crystal, case, theory, remark, ΔE_seg of the lowest-energy segregation site vs. the most stable bulk Ru site (negative = favourable) [eV]
S at the (21-31) twin boundary in hcp Ru, 1.07 solute atoms per nm², r2SCAN, this method missed its lab check, -2.42